Computed values

optB88-vdW//rev-vdW-DF2 run on CH3O(ads) layer on TiSi(210) (Si-term., b < c < a), surface cell area 0.97 nm² (remark: not checked against measurements) finished: mean formation energy per adsorbate (9.2 per nm², against CH4(g), H2O(g) and H2(g)) = 0.14 eV, mean formation energy per adsorbate (10.3 per nm², against CH4(g), H2O(g) and H2(g)) = 0.30 eV
HSE run on α-Al2O3 in R-3c, Ge on Al's site next to a vacancy of O, charge 0, spin 1/2, about C1 symmetry, nucleus: Al with 5 O at 1.85 to 1.97 Å, 2.91 Å from the atom with the most spin (remark: the isotropic part lacks core polarization) finished: isotropic ²⁷Al hyperfine coupling a = 317 MHz, axial ²⁷Al hyperfine coupling b (A∥ = a + 2b) = 16.7 MHz
HSE06 on r2SCAN geometries run on amorphous InGaZnO_x (In/Ga/Zn molar ratio 5/1/6), O atom (bonded to 2 In and 3 Zn; to 2 In and 2 Zn without the defect; 3.98 Å from the defect) at an O vacancy holding two H (charge +2; as one H on metal and a hydroxyl; the missing O was bonded to 1 In and 3 Zn; nearest metals Zn at 1.8 Å, In at 2.0 Å, Zn at 2.4 Å, Zn at 2.4 Å and In at 3.6 Å) (remark: such values missed their lab check; a learned potential made the glass; includes a lasting rearrangement of the glass) finished: quadrupole coupling C_Q of ¹⁷O = -3.03 MHz
ωB97M-V//ωB97X-D3(BJ) run on reactant complex of the gas-phase oxidative addition Ru(tmm)(CO)2 + N2H4 → Ru(NH2)2(tmm)(CO)2, singlet; tmm: trimethylenemethane (remark: not checked against measurements) finished: enthalpy at 298 K relative to the separated reactants = -129.7 kJ/mol
scalar-relativistic r2SCAN run on single gas-phase pair of neutral Cu and Pd atoms, lowest of the calculated electronic states finished: highest occupied orbital energy (1.3 Å apart) = -4.08 eV, highest occupied orbital energy (1.4 Å apart) = -4.26 eV, highest occupied orbital energy (1.5 Å apart) = -4.59 eV, highest occupied orbital energy (1.6 Å apart) = -4.90 eV, highest occupied orbital energy (1.8 Å apart) = -5.12 eV, highest occupied orbital energy (2 Å apart) = -5.21 eV
ωB97X-D3(BJ) run on gaseous BMe(NMe3)⁺, doublet, cation of: methyl(trimethylamine)boron finished: zero-point energy = 4.449 eV
PBE0-D3(BJ)//ωB97X-D3(BJ) run on gas-phase dissociative ionization e⁻ + PCl2(NEt2) → PCl(NEt2)⁺ + Cl + 2 e⁻ (remark: not checked against measurements) finished: thermochemical threshold energy at 0 K = 9.98 eV
HSE06-D3(BJ)//r2SCAN+rVV10 run on a-SiO2, surface OH number density = 4.1 per nm², etch step (*O)3Si(OH) + HCl(g) → (*O)3SiCl + H2O(g) (HCl replacing OH), Si site, starting Si-O bonds (Å): 1.59, 1.61, 1.64, 1.65, cell 1.45 nm² (remark: r2SCAN+rVV10 missed its lab check on barriers; a lower path may exist; one patch of a glass that a learned potential made; one site of one small amorphous model; the surface is metastable, as it has a lower form) finished: activation barrier (from the adsorbed state) = 1.39 eV, transition-state energy (relative to the separated reactants) = 0.90 eV, reverse barrier (from the adsorbed products) = 0.65 eV
RPBE on rescaled r2SCAN geometries run on Ta in Im-3m, free-standing 0.57 nm diameter [111] nanowire, 4 atoms per repeat (remark: this method missed its lab check on elements' work functions; partly reconstructed from the ideal cut) finished: work function = 3.74 eV
ωB97X-D3(BJ) run on the gas-phase silylation TaBr5 + SiH2Cl2 → Ta(SiHCl2)Br4 + HBr finished: Ta-Si distance (new bond in the first product) = 2.55 Å, Ta-Si Mayer bond order (new bond in the first product) = 0.86, Hirshfeld charge on the Ta in the first product = 0.37 e, H-Br distance (new bond in the second product) = 1.42 Å, H-Br Mayer bond order (new bond in the second product) = 0.99
PBEsol on rescaled r2SCAN geometries run on orthorhombic titanium disilicide (TiSi2) in Fddd, #70, V_Si–B complex, B coordination: 3 Si + 3 Ti, incl. E_f(V_Si) vs. elemental Si, B source: B2H6, H2 released (remark: not checked against measurements) finished: solution energy (without zero-point energy) = 2.25 eV, solution energy (with zero-point energy from r2SCAN) = 1.90 eV
HSE06-D3//r2SCAN+rVV10 run on CO adsorbed on Cl-terminated Si(100)-(2×1) with one Cl per dimer atom, molecular adsorbate, areal density 0.85 nm⁻² (remark: not checked against measurements) finished: adsorption energy (negative if bound) = -0.12 eV
r²SCAN run on Σ7 (312) twin boundary in B20 CoSi (remark: not checked against measurements; r2SCAN probably overstates its magnetism) finished: work of separation to the crystal's plain, relaxed faces = 3.46 J/m²
r²SCAN run on rutile titanium dioxide in P42/mnm, #136, substitutional Ag impurity at the Ti site, μ_tot(q = 0) = 1 μB, μ_tot(q = -1) = 0 μB, q = 0 in a metastable atomic configuration (remark: the spin is unsure; depends on the cell's size; this method missed its lab check) finished: transition level above valence band (0/-1) = 0.35 eV, transition level below conduction band (0/-1) = 1.87 eV
PBE0-D3(BJ)/SMD//B3LYP-D4 with 12 explicit outer waters run on [WO2(OH)2(H2O)2](aq) + C2H6O2 ⇌ [WO2(C2H5O2)(OH)(H2O)](aq) + 2 H2O, ligand, in any protonation state: ethylene glycol (remark: not checked against measurements, and ωB97M-V/SMD's mean absolute error on binding constants is 1.8 log units) finished: log10 of the equilibrium constant at 25 °C = 6.0
r2SCAN+rVV10 run on clean Ru(0001), reaction F* + H* → HF (ligand's removal by adsorbed hydrogen; following HF → F* + H*), 1.01 nm² surface cell (remark: not checked against measurements) finished: activation barrier = 1.30 eV, reverse barrier (from the adsorbed products) = 0.38 eV
PBE0-D3(BJ) run on gaseous WCl5(NEtMe) finished: dipole moment = 5.67 D, HOMO energy = -7.98 eV, theoretical HOMO-LUMO gap = 3.48 eV, zero-point energy = 310.0 kJ/mol, standard entropy at 298 K = 522 J/(mol K), harmonic wavenumber of the strongest infrared band = 357 cm-1
transition-state theory on ωB97M-V//r2SCAN+rVV10 run on non-crystalline Ta2O5 with 4.7 surface OH groups per square nanometer, reaction MoO2Br2 → MoO2Br* + Br*, at a gas pressure of 10 Pa, in a 1.27 nm² simulation cell (remark: r2SCAN+rVV10 missed its lab check on sticking probabilities; a higher saddle may lie on the way; includes a surface proton's move; one patch of a glass that a learned potential made; other bonds change too; the product can fall back, so it assumes a further step that takes 1 s; the saddle may be that of another motion; the slab has a lower form; with estimated vibrations) finished: log10 of the net rate per site in s⁻¹, ignoring competing reactions (150 °C) = 4.2, log10 of the net rate per site in s⁻¹, ignoring competing reactions (250 °C) = 3.9, log10 of the net rate per site in s⁻¹, ignoring competing reactions (350 °C) = 1.3, log10 of the net rate per site in s⁻¹, ignoring competing reactions (450 °C) = -0.8
transition-state theory on r2SCAN+rVV10 run on clean Cu(111), reaction [C2H5O]* + Hf(NEtMe)4 → NEtMe* + [C2H5O]Hf(NEtMe)3 (Hf(NEtMe)4 = tetrakis(ethylmethylamido)hafnium) at a full inhibitor layer of ethanol (bound by EtOH → C2H5O* + ½ H2; 4.7 per nm²), at a gas pressure of 10 Pa, in a 1.48 nm² simulation cell (remark: not checked against measurements; a surface atom is drawn up, over an unknown barrier; from a constrained structure, not a true saddle; with estimated vibrations) finished: log10 of the net rate per site in s⁻¹, ignoring competing reactions (150 °C) = -11.0, log10 of the net rate per site in s⁻¹, ignoring competing reactions (250 °C) = -9.6, log10 of the net rate per site in s⁻¹, ignoring competing reactions (350 °C) = -8.7
PBEsol on HSE06 geometries run on SiO2 on Si(001) (model 3), interstitial H (charge +1; 0.5 Å into the amorphous SiO2 from the interface; nearest its centre are H at 0.0 Å, Si at 1.5 Å and O at 2.4 Å) in a stack (remark: atoms' shifts narrowly missed their lab check; one small model of the interface; includes a wider rearrangement of the stack) finished: initial-state O 1s binding-energy shift caused by the defect (one atom 3.7 Å from the defect's centre) = 0.24 eV
r2SCAN+rVV10 run on m-HfO2 (111) slab in vacuum (P21/c, 5 cation layers), 1 O per face in a 49 Å² surface unit cell, each replaced with 2 Cl (remark: not checked against measurements) finished: mean bond length in cation layer 1 (counted from the surface, mean of both faces) = 2.157 Å, mean bond length in cation layer 2 (counted from the surface, mean of both faces) = 2.127 Å, mean bond length in cation layer 3 (counted from the surface, mean of both faces) = 2.125 Å
r2SCAN ΔSCF on r2SCAN+rVV10 geometries run on clean CoSi2(111) surface with Si–Co–Si trilayer termination, N atom (bonded to 3 Si, and to Si of the surface) of intact adsorbed trisilylamine, coverage = 0.91/nm2 (remark: its lab check passed, but had no case like this; at best metastable, as a reacted form is lower) finished: core-level N 1s binding energy (from the Fermi level, calibrated to one measured line) = 398.65 eV
HSE06 on r2SCAN geometries run on amorphous InGaZnO_x (In/Ga/Zn molar ratio 3/1/2), Zn atom (bonded to 5 O; 3.50 Å from the defect) at an O vacancy holding one H (charge +1; as H on metal; the missing O was bonded to 2 In and 1 Ga; nearest metals In at 2.0 Å, In at 2.4 Å, Ga at 2.4 Å, Ga at 3.2 Å and Zn at 3.5 Å) (remark: such values missed their lab check; a learned potential made the glass) finished: quadrupole coupling C_Q of ⁶⁷Zn = 21.4 MHz
GGA-PBEsol run on wurtzite-structure AlN containing 16.7 at.% zinc and 16.7 at.% titanium relative to total cations, (0001) film, ε_xx = ε_yy = -2%, single SQS cell (Al32Zn8Ti8N48) (remark: not checked against measurements) finished: longitudinal sound speed along c at open circuit = 9.31 km/s
HSE06 on r2SCAN geometries run on amorphous InGaZnO4 of low density (4.75 g/cm³), O atom (bonded to 3 In and 1 Ga; 2.99 Å from the defect) at interstitial H (charge +1; as a hydroxyl; nearest metals Zn at 2.5 Å, In at 2.6 Å, Zn at 2.6 Å, In at 2.8 Å and In at 3.0 Å) (remark: such values missed their lab check; a learned potential made the glass) finished: quadrupole coupling C_Q of ¹⁷O = -4.29 MHz
RPBE//rev-vdW-DF2 run on C6H6-covered W(110), surface cell area 1.14 nm² (remark: not checked against measurements) finished: mean adsorption energy per adsorbate (negative if bound) (0.9 per nm²) = -0.98 eV, mean adsorption energy per adsorbate (negative if bound) (1.8 per nm²) = -0.87 eV, mean adsorption energy per adsorbate (negative if bound) (2.6 per nm²) = -0.32 eV, mean adsorption energy per adsorbate (negative if bound) (3.5 per nm²) = 0.44 eV
CCSD(T)//PBE0-D3(BJ) run on the gas-phase reaction NbHCl4 → NbCl3 + HCl (remark: not checked against measurements) finished: reaction enthalpy at 298 K = 160.7 kJ/mol
LC-ωPBE-D3(BJ)/SMD//B3LYP-D4 with no outer waters run on the aqueous conversion of [Zn(C2H2N3)(H2O)5]⁺ (octahedral, singlet, ligand bound by 1 ring N) to [Zn(C2H2N3)(H2O)4]⁺ (trigonal bipyramidal, singlet, ligand bound by 1 ring N), balanced by liquid water; ligand, in any protonation state: 1,2,4-triazole (remark: not checked against measurements) finished: standard Gibbs energy change at 25 °C = -8.5 kJ/mol
r2SCAN with HSE06 band edges + a polaron self-interaction correction run on zinc-blende ZnSe in F-43m, interstitial P, in the growth that favours it most, with chemical potentials relative to the elements of 0 eV for P (remark: a lower state may be missing; not checked against measurements) finished: formation energy with Fermi level at valence band top (charge 0) = 3.41 eV, formation energy with Fermi level in mid gap = 3.41 eV
r²SCAN run on wurtzite Zn0.67Mg0.33O doped with 4.17% Sr on the cation sites, unstressed, disorder represented by a single Zn30Mg16Sr2O48 quasirandom cell (remark: not checked against measurements) finished: static permittivity perpendicular to c (at fixed strain) = 7.45, static permittivity along c (at fixed strain) = 8.56
rev-vdW-DF2 run on AlH(CH3)2Cl on the mixed aluminum/nickel-terminated NiAl (110) surface (remark: some starts fell apart, so it may be short-lived) finished: shortest bond from adsorbate Cl to surface Al = 2.42 Å, shortest bond from adsorbate H to surface Al = 1.72 Å, Al-C bond length within the adsorbate = 1.96 Å, Al-Cl bond length within the adsorbate = 2.32 Å, Al-H bond length within the adsorbate = 1.72 Å
PBE0-D3(BJ) run on the gas-phase reaction ZrBr(OMe)3 → ZrBr(OMe)2 + OMe finished: Zr-O distance to the leaving ligand in the reactant = 1.904 Å, total Wiberg-Mayer bond order to the leaving ligand = 1.02, relaxed force constant of the bond that breaks = 405 N/m, Bader charge on the leaving ligand in the reactant = -0.63 e, electronic dissociation energy to unrelaxed fragments = 501 kJ/mol